Computed values

Within PBEsol, the (110) surface of InBi (F-43m) (14.2 Å film) is found to have an electron work function of 4.14 eV.
Ni6CuIn2Au3 (Pmm2) was studied in PBEsol, where its Au–neighbour distance averaged over the 6 closest atoms equals 2.552 angstrom.
Within GLLB-SC, an isolated sheet of ordered GeS0.5Se0.25Te0.25 (Pm) (2 ML) is found to have a hole effective mass mh* harmonically averaged over directions of 0.535 m0.
An isolated sheet of ordered InTe0.25Se0.25S0.5 (Cm) (1 monolayer) was studied in PBE+D3(BJ) (remark: doubtful), where its EA equals 4.44 eV.